DFT results

Formula & Space group & Method & Result \\
\hline
Rb2NaVOF5 & I4mm, tetragonal & r²SCAN+U & hole effective mass in the ab plane 13 m_0 \\
olivine MnFeSiO4 & - & r²SCAN+U & effective hole mass parallel to b 5.7 m_0 \\
TlSe-type thallium indium selenide & - & r²SCAN+rVV10 & hole effective mass in the ab plane 0.36 m_0; m*_h,∥c 1.6 m_0 \\
AgAlSiSe4 & I-4 & r²SCAN+rVV10 & hole effective mass in the ab plane 1.4 m_0; m*_h,∥c 2.0 m_0 \\
Sr3Fe3SbSi2O14 & P321, trigonal & r²SCAN+U & hole effective mass in the ab plane 5.2 m_0; m*_h,∥c 4.0 m_0 \\
SrCa2PbS4 & Imma, orthorhombic & r²SCAN+rVV10 & effective hole mass parallel to b 0.50 m_0; hole effective mass along [100] 0.81 m_0; m*_h,∥c 11 m_0 \\
K2BO3 & P63/mmc, hexagonal & r2SCAN meta-GGA & hole effective mass in the ab plane 6.6 m_0 \\
Sr2IrNbO6 & P21/m, monoclinic & r2SCAN meta-GGA & effective hole mass parallel to b 0.68 m_0 \\
Cs3Zr2I9 & P63/mmc, hexagonal & r²SCAN+rVV10 & hole effective mass in the ab plane 2.5 m_0; m*_h,∥c 14 m_0 \\
Tl2PtF5 & Immm, orthorhombic & r2SCAN meta-GGA & hole effective mass along [100] 0.13 m_0 \\
SrHBr3 & Pna21 & r²SCAN+rVV10 & effective hole mass parallel to b 3.3 m_0; hole effective mass along [100] 3.9 m_0; m*_h,∥c 4.0 m_0 \\
SbH3SO4F6 & P-1, triclinic & r²SCAN+rVV10 & hole effective mass at 30° from the a axis 37 m_0 \\